DFT results

La4Se3S2O2 (Amm2) / GGA-PBE / longest S–neighbour distance in the first coordination sphere: 2.762 Å
Mn2PCl (P3m1) / DFT-LDA / density of states at the Fermi level: 0.454 states/eV per atom / average vF: 2.033 10⁵ m/s / spin polarization near EF: -12.43 % / largest atomic spin magnetic moment: 3.533 μB
TaWS2Se2 (P-6m2) / DFT-LDA / E_form: -0.9 eV/atom
CdHfO3 (C2/m) / optB86b-vdW (remark: doubtful: it includes the strain energy of another functional's geometry) / E_form: -2.7 eV/atom
Fe7Co5Ni2 (Cmmm), +6.75% [100]/[001] shear strain / GGA-PBE / net spin moment: 2.1 μB per atom
InAl2BP4 (P3m1) / PET-OMAD-S (machine-learned potential) (remark: without LO-TO splitting) / highest-frequency Γ mode without LO–TO splitting: 675 cm-1
Au2GaAlS4 (I-4), at 1.5 GPa / HSE06@PBE / computed lowest direct band-gap energy E_dir: 1.266 eV
W3Mo2CrN6 (C2/m), +2.4% equibiaxial strain in (001) / GGA-PBE / lattice constant a: 12.61 Å / cell length b: 2.932 Å / c lattice constant: 7.428 Å / density: 11.82 g/cc / mean nearest-neighbour (NN) spacing: 2.154 Å / smallest first-neighbour distance of nitrogen: 2.119 Å
BaFI (F-43m) / PET-MAD-S 1.6 (machine-learned potential) / minimum optical phonon frequency ω_min at the Γ point (imaginary modes negative): -46.62 cm-1
ordered W0.5Mo0.5O3 (P4mm), -1.6% equibiaxial strain in (001) / HSE06@PBE / computed band gap Eg: 1.8 eV
Ge3N4 (I-43d) / rev-vdW-DF2 / computed lowest direct band-gap energy E_dir: 1.526 eV
W7Mo (C2/m) / PET-OMat-S (machine-learned potential) / E_form: 0.0 eV/atom